Within r2SCAN, CoPaPN (P4/nmm, tetragonal) is found to have a formation energy of -1.42 eV atom⁻¹.
Within r²SCAN+rVV10, Sn₃SbAs₂ (Fmm2, orthorhombic) is found to have a DOS-weighted average of E − EF over occupied Sb 5p states of -3.26 eV, a number of 4s electrons per arsenic atom in filled states of 1.7, a DOS-weighted average of E − EF over occupied As 4s states of -10.80 eV, a number of 4p electrons per arsenic atom in filled states of 3.6 and a DOS-weighted average of E − EF over occupied As 4p states of -3.12 eV.
Cs2Cu2TiSe4 (P42/mcm) was studied in r²SCAN+rVV10, where its conduction-band density-of-states effective mass equals 0.97 m_e, its effective density of states for electrons at room temperature equals 2.4e+19 cm⁻³, its energy of the next conduction band above the lowest one equals 0.00 eV, its mh* equals 1.5 m_e, its mdh* equals 1.9 m_e and its Nv at room temperature equals 6.8e+19 cm⁻³.
Within r2SCAN, Ni₄Sc₂YGe₄ (Immm, orthorhombic) is found to have an ωp of 2.59 eV, a root-mean-square Fermi velocity of 3.19 ×10⁵ m/s, a ρ0λ product of 25.9 ×10⁻¹⁶ Ω m², a ħω_p,min of 1.93 eV, a maximum Drude plasma frequency of 3.23 eV and a ρ0λ along the best axis of 18.6 ×10⁻¹⁶ Ω m².
Zn₃Cu₂Y (P6/mmm, hexagonal) was studied in r2SCAN, where its number of 4d electrons per yttrium atom in filled states equals 2.6, its DOS-weighted average of E − EF over occupied Y 4d states equals -2.11 eV, its number of 3d electrons per copper atom in filled states equals 9.8, its DOS-weighted average of E − EF over occupied Cu 3d states equals -3.27 eV, its number of 3d electrons per zinc atom in filled states equals 10 and its DOS-weighted average of E − EF over occupied Zn 3d states equals -7.45 eV.
Within r²SCAN+rVV10 shifted to the HSE06 gap, C₉H₁₈ClNO₂ (P2₁, monoclinic) is found to have a refractive index at 589 nm for light polarized along c of 1.58, a RI at 589 nm (along b) of 1.62 and a RI (589 nm, ⊥ bc plane) of 1.64.
Within r2SCAN, InAu₃Ca₂Ge₄ (P-4m2, tetragonal) is found to have a number of 5d electrons per gold atom in filled states of 9.6, a DOS-weighted average of E − EF over occupied Au 5d states of -5.39 eV, a number of 5s electrons per indium atom in filled states of 1.1, a DOS-weighted average of E − EF over occupied In 5s states of -6.77 eV, a number of 5p electrons per indium atom in filled states of 2.2 and a DOS-weighted average of E − EF over occupied In 5p states of -4.81 eV.
Rh₂Y₃ (R-3, rhombohedral) was studied in r2SCAN, where its D(EF) equals 0.60 per eV per atom.
Cu₂Pd₄Zr₃ (C2/m, monoclinic) was studied in r2SCAN, where its elastic modulus c44 equals 69.9 GPa, its elastic modulus c55 equals 52.2 GPa, its elastic modulus c66 equals 78.2 GPa, its elastic modulus c15 equals 11.2 GPa, its elastic modulus c25 equals -6.5 GPa and its elastic modulus c35 equals 3.7 GPa.
Ba₄Y₂Cu₆O₁₃ (YBCO6.5) (Fmmm, orthorhombic) was studied in HSE06, where its magnitude of the largest Cu magnetic moment within atomic spheres equals 0.67 μB.
Within r²SCAN+U, Mn₄Ca₄O₁₁ (P2₁, monoclinic) is found to have an average electron effective mass of 1.20 m_e.
Zr₃TeCl₇ (P3m1, trigonal) was studied in r²SCAN+rVV10, where its number of 4d electrons per zirconium atom in filled states equals 2.7, its number of 5s electrons per tellurium atom in filled states equals 1.8, its DOS-weighted average of E − E_VBM over occupied Te 5s states equals -10.89 eV, its number of 5p electrons per tellurium atom in filled states equals 4.3, its DOS-weighted average of E − E_VBM over occupied Te 5p states equals -2.24 eV and its number of 3p electrons per chlorine atom in filled states equals 5.4.